| Crystal | Space group | Theory | Remark | Energy of mixing from NaSr4B3N6 and NaPb4B3N6 in the Im-3m structure [meV/atom] |
|---|---|---|---|---|
| B$_3$N$_6$NaPb$_3$Sr | R-3m, rhombohedral | r2SCAN | doubtful: the cell and its end members may not have kept one structure | -6.560 |